gas-phase ion-pair formation e⁻ + SiH3(StBu) → SiH3⁻ + StBu⁺ (rearranged) + e⁻
functional: r2SCAN-D4//ωB97X-D3(BJ)
remark: not checked against measurements
thermochemical threshold energy at 0 K: 8.39 eV

F-terminated Si(100)-(2×1), one F per dimer atom, etch step (*Ge)2(*GeF)SiF → the surface without it + SiF2(g) (SiF2 leaving, with its neighbour's F; Ge in place of three of the site's Si neighbours), lateral cell area of 1.18 nm²
functional: r2SCAN+rVV10
remark: this method missed its lab check on desorption; for the first to leave a perfect terrace
reaction energy (to the separated products): 3.16 eV

CH2C(O)O adsorbed on Rh(211)
functional: RPBE//rev-vdW-DF2
remark: the same calculation in rev-vdW-DF2 missed its lab check
formation energy (against CH4(g), H2O(g) and H2(g)): 3.28 eV

gas-phase dissociation GaCl2(OiPr) → GaCl2 + OiPr
functional: B2GP-PLYP-D3(BJ)//ωB97X-D3(BJ)
remark: not checked against measurements
bond dissociation energy at 0 K: 3.84 eV

La,Ta-codoped polar orthorhombic ZrO2 (Pca2₁) with 6.25% La and 6.25% Ta on the cation sites, (001) thin film under 0% epitaxial strain, equal biaxial, one Zr28La2Ta2O64 SQS supercell, single-domain, Cartesian 1 along the longest lattice vector of the polar cell, 3 along +P with fluorite as the zero of polarization
functional: r2SCAN+rVV10
remark: not checked against measurements
elastic constant C44: 83 GPa
elastic constant C55: 80 GPa
elastic constant C66: 116 GPa

reaction Al(N(CH3)2)* → Al* + N(CH3)2* on Al-terminated θ-CuAl2(001)
functional: rev-vdW-DF2
remark: this method missed its lab check
activation barrier from the adsorbed reactant: 0.58 eV

bare Ge(100), with buckled dimers (p(2×2)), Hf atom (in C9H24HfN3; bonded to 3 N, and to 2 Ge of the surface) of the adsorbed product of the step Hf(NEtMe)4 → Hf(NEtMe)3* + NEtMe*, coverage 0.78 per nm²
functional: r2SCAN on r2SCAN+rVV10 geometries
remark: the product may have lower forms
Bader charge of Hf (ground state): 2.06 e

InGaZnO4 (amorphous, quench rate = 270 K/ps), Ga atom (bonded to 4 O; 3.41 Å from the defect) at an O vacancy (charge 0; the missing O was bonded to 1 In, 1 Ga and 2 Zn; nearest metals Ga at 1.5 Å, Zn at 1.8 Å, In at 2.3 Å, Zn at 2.6 Å and Ga at 3.4 Å)
functional: HSE06 on r2SCAN geometries
remark: such values missed their lab check; a learned potential made the glass; the structure isn't a minimum in HSE06; includes a lasting rearrangement of the glass
quadrupole coupling C_Q of ⁷¹Ga: 21.7 MHz

RuCp2 adsorbed on bare NiSi(010), in the setting Pnma, whose b is the shortest axis, molecularly adsorbed at 0.89 per nm²
functional: rev-vdW-DF2
remark: not checked against measurements; may include a relaxation of the slab itself; the thin slab distorts; the surface is metastable, as it has a lower form; at best metastable, as a reacted form is lower in r2SCAN+rVV10
adsorption energy (negative if bound): -0.68 eV

A-type lanthanum sesquioxide, Zn substituting for La, N↑ − N↓ equivalent to 1 μB at q = 0 and 0 μB at q = -1
functional: DFT-HSE06
remark: the same atoms are lower as another defect; the host also self-traps holes; such energies were too low in their lab check
vertical photoionization energy (hole release from charge 0): 1.92 eV

otherwise bare amorphous Al2O3 slab carrying 0.9 adsorbed HCl per nm², lateral cell area of 1.11 nm²
functional: r2SCAN+rVV10
remark: a rebuilt layer, which a real surface needn't reach; from a provisional projection; one patch of a glass that a learned potential made
mean H-O ICOHP (added H bonded to 1 O): -9.24 eV
mean H-O bond order ICOBI (added H bonded to 1 O): 0.80

the gas-phase reaction Sb(CF3)Cl2 → SbCl2 + CF3
functional: CCSD(T)//PBE0-D3(BJ)
bond dissociation enthalpy at 298 K: 220.2 kJ/mol

gas-phase reaction Al(C2H5)Cl2 → Al(C2H5)Cl + Cl
functional: RPBE//PBE0-D3(BJ)
remark: not checked against measurements
reaction enthalpy at 298 K: 454.6 kJ/mol

ZnO in the wurtzite structure, (0001) film biaxially strained by +1%, P reversal in 48 f.u., lowest path found, path unconstrained
functional: DFT-r2SCAN
remark: not checked against measurements
switching barrier: 58.9 meV per formula unit

Al(N(CH3)2)(CH3)2 adspecies on the Al-terminated (110) surface of Al3Ti
functional: rev-vdW-DF2
remark: some starts fell apart, so it may be short-lived
C-N bond length within the adsorbate: 1.48 Å

the gas-phase reaction Al(OEt)3 → Al(OH)(OEt)2 + C2H4
functional: transition-state theory on r2SCAN-D4//PBE0-D3(BJ)
remark: not checked against measurements
log10 of the high-pressure rate constant in s⁻¹ (200 °C): -13.6
log10 of the high-pressure rate constant in s⁻¹ (300 °C): -8.7
log10 of the high-pressure rate constant in s⁻¹ (400 °C): -5.3

hydroxylated (010)-oriented β-Ga2O3 surface with 5.8 × 10¹⁴ terminal and 5.8 × 10¹⁴ bridging OH per cm², band of the antisymmetric Ga-O stretch of OH bonded to two Ga (mixed with the skeletal bend at OH bonded to two Ga; Ga-O stretch of OH bonded to Ga; 8 modes per cell), lateral cell size 1.4 nm²
functional: r2SCAN+rVV10
remark: such values missed their lab check in r2SCAN+rVV10; noisy force constants; less sure, as it couples to atoms that were held
harmonic wavenumber (intensity-weighted mean): 591 cm-1
harmonic wavenumber with D in place of H: 569 cm-1

bare Au(111), ordered monolayer of the phosphonic acid C8H19O3P (R-PO(OH)2 → RPO3H* + ½ H2, R = octyl), 3.92 molecules per nm², 2 per cell
functional: BEEF-vdW on rev-vdW-DF2 geometries
remark: this kind of calculation missed its lab check; such changes were mostly too negative; without the herringbone reconstruction
change in work function on coating: -0.45 eV

SnO2 (rutile, P4₂/mnm, clean (110) surface), reaction Sn* + 4 CH3OH(g) → Sn vacancy holding 4 H + Sn(OCH3)4(g) at a top Sn atom (originally bonded to 5 O), lateral cell area of 1.29 nm²
functional: HSE06-D3(BJ)//r2SCAN+rVV10
remark: r2SCAN+rVV10 missed its lab check on which materials etch; sensitive to the slab's thickness
overall reaction energy per atom removed: -0.11 eV

single Cu adatom at a B-type step on Cu(111) with Ta in every other edge site
functional: DFT-PBEsol
remark: the adatom is metastable, as it's lower once it enters or rearranges the surface; the added element's arrangement is assumed
energy at the step's foot relative to the terrace: -0.927 eV

Ti-N cleavage by F⁻(aq) in TiF3-NH2 (oxidized Ti nitride surface, cluster model), 1 M etchant, 3 more waters treated explicitly, bond from the metal to the incoming group forms first
functional: ωB97M-V/SMD//B3LYP-D4
remark: this method missed its lab check; the metal has fewer neighbors than in many solids, so may react far more easily than its film; the metal may hold too few waters; ωB97M-V's barriers on metals are below measured ones
gas-phase electronic part of the Gibbs energy barrier at 25 °C: 25.5 kJ/mol
continuum solvation part of the Gibbs energy barrier at 25 °C: 27.3 kJ/mol
zero-point part of the Gibbs energy barrier at 25 °C: -6.9 kJ/mol
thermal enthalpy part of the Gibbs energy barrier at 25 °C: 1.3 kJ/mol
entropic (-TΔS) part of the Gibbs energy barrier at 25 °C: -5.7 kJ/mol

dissociation of an isolated HfF4(CO) molecule into HfF3(CO) and F⁻ upon capture of a free electron
functional: ωB97M-V//ωB97X-D3(BJ)
remark: not checked against measurements
thermochemical threshold energy at 0 K: 3.30 eV

an adlayer of NH3 on Co(0001), 0.85 nm² cell
functional: RPBE//rev-vdW-DF2
remark: not checked against measurements; at best metastable in rev-vdW-DF2
mean adsorption energy per adsorbate (negative if bound) (7.1 per nm²): 0.14 eV

layered hexagonal (held flat) AlN with Lu on 8.33% of the cation sites, clamped to the wurtzite phase's (0001) plane at -1% biaxial strain, one quasi-random Al44Lu4N48 cell
functional: DFT-r2SCAN
remark: not checked against measurements
lattice constant a: 3.129 Å
lattice constant c: 4.558 Å